Simulation summary

Q: What does r2SCAN give for a random substitutional alloy of Cu0.125Ag0.875AlS2 [I-42d]?
A: The heat of formation is -0.91 eV atom⁻¹.

Q: What does r2SCAN give for B on the N site (B_N) in h-boron nitride [P63/mmc]?
A: The (0/-1) thermodynamic transition level above the valence band edge is 2.74 eV and the (-1/-2) thermodynamic transition level above the valence band edge is 4.09 eV.

Q: What does r2SCAN give for the (10-12) surface of SrAl12O19 [P63/mmc] (ending in half a plane of Al over AlO, from the bulk band edges)?
A: The electron affinity is 0.82 eV.

Task: estimate the HSE06 result for Al replacing Hf (Al_Hf) in ordered Hf0.875Zr0.125O2 [P-1] (2i position, fractional coordinates 0.33, 0.09, 0.97).
Answer: (0/-1) thermodynamic transition level above the valence band edge 0.81 eV and (0/-1) thermodynamic transition level below the conduction band edge 4.77 eV

Q: What does r2SCAN give for a (10-12)-oriented surface of Ni2SbZr [P63/mmc] (outermost layer Ni, subsurface NiZr)?
A: The work function Φ is 3.92 eV.

Task: estimate the HSE06 result for N replacing O complexed with Ti replacing Hf (N_O–Ti_Hf) in monoclinic hafnium dioxide [P21/c] (remark: the host may rearrange around N_O(+3)).
Answer: Eb (positive if bound) for (N_O–Ti_Hf)^{+3} from N_O^{+3} + Ti_Hf^{0} 1.24 eV

Q: What does r2SCAN give for a (111)-oriented surface of FeRh2S4 [Fd-3m] (outermost layer half a layer of Rh, subsurface S)?
A: The scalar surface stress ½ Tr f (positive if tensile) is -0.7 N/m.

Q: What does r²SCAN+U give for a (100)-oriented surface of Ruddlesden–Popper FFeO3Sr2 (outermost layer FFeO3Sr2, subsurface FFeO3Sr2, from the bulk band edges)?
A: The IP is 4.03 eV.

Task: estimate the r²SCAN+rVV10 with HSE06 band edges result for Ba replacing Rb (Ba_Rb) in rubidium cadmium trichloride (RbCdCl3) [Pnma] (remark: further charges may be stable).
Answer: PL band width W(300 K) for hole capture by the 0 state 0.65 eV

Task: estimate the r²SCAN+rVV10 with HSE06 band edges result for a Br vacancy defect (Vac_Br) in BrGaPo [P21/c].
Answer: (+1/0) thermodynamic transition level above the valence band edge 1.10 eV, (+1/0) thermodynamic transition level below the conduction band edge 1.09 eV, (0/-1) thermodynamic transition level above the valence band edge 1.23 eV and (0/-1) thermodynamic transition level below the conduction band edge 0.97 eV

Task: estimate the r²SCAN+rVV10 with HSE06 band edges result for interstitial F in PNF2 [Cmc21].
Answer: (0/-1) thermodynamic transition level above the valence band edge 3.33 eV and (0/-1) thermodynamic transition level below the conduction band edge 4.33 eV

Task: estimate the r²SCAN with HSE06 band edges result for C on N's site in Zn2GaPN4 [I-4] (in equilibrium with the phases into which the crystal would decompose).
Answer: ΔHf (EF = E_VBM + Eg/2) 2.06 eV

Q: What does r2SCAN give for a (10-10)-oriented surface of Cr2O8RbSc [P-3m1] (outermost layer O (out of CrO2), subsurface CrO (out of CrO2) and 2 O, from the bulk band edges)?
A: The electron affinity is 6.39 eV.

Task: estimate the r²SCAN with HSE06 band edges result for an O vacancy defect (Vac_O) in ordered Hf0.5Zr0.5O2 [P21] (2a site (0.43, 0.14, 0.37), most favorable growth conditions for the defect) (remark: further charges may be stable).
Answer: E_form at the VBM (q = +2) -6.36 eV, E_form at the VBM (q = +1) -2.84 eV, E_form at the VBM (q = 0) 1.20 eV, E_form at the VBM (q = -1) 6.11 eV and E_form at the VBM (q = -2) 11.09 eV

Q: What does HSE06 give for an Ag vacancy defect (Vac_Ag) in Ag2MgSiTe4 [I-42m]?
A: The (0/-1) thermodynamic transition level above the valence band edge is 0.07 eV and the (0/-1) thermodynamic transition level below the conduction band edge is 1.35 eV.

Task: estimate the r²SCAN with HSE06 band edges result for As replacing Si (As_Si) in 9R-barium metasilicate (3b (0 0 0.5), allowed μi giving the lowest defect E_form) (remark: further charges may be stable).
Answer: E_form at the VBM (q = +1) -1.67 eV